Calculations on a Ga atom (bonded to 5 O; 3.43 Å from the defect) at interstitial H (charge -1; as a hydroxyl; nearest metals Zn at 2.4 Å, Zn at 2.5 Å, In at 2.6 Å, Zn at 3.0 Å and Ga at 3.4 Å) in amorphous InGaZnO4 (a-InGaZnO4) with DFT (r2SCAN) (remark: such values missed their lab check; a learned potential made the glass; metals trap two of the electrons, and in HSE06 such forms are almost never as stable as charge +1; the sign means little, as η is near 1) yield a quadrupole coupling C_Q of ⁷¹Ga of 9.1 MHz and a field-gradient asymmetry η of 0.90.